Simulation summary

## AlGa3P2Sb2 (Pm)
HSE06 results
energy of mixing from Al2PSb and Ga2PSb in the Pmc21 structure: 3.045 meV/atom